compound & symmetry & system & method & remark & share of the mode's kinetic energy (on the defect's H) & share of the mode's kinetic energy (on a C 1.10 Å from the defect's H) & angle of the motion from the c axis (for the defect's H) [degrees] \\
\hline
4H-SiC & P63mc & vacancy of Si next to interstitial H, 4H polytype, charge -2, C1 but nearly Cs symmetry, local vibrational mode: the 3rd highest of 3, a bend or wag of H across its bond to C & r2SCAN & may lie within the host's longitudinal optical band & 0.56 & 0.28 & 40 \\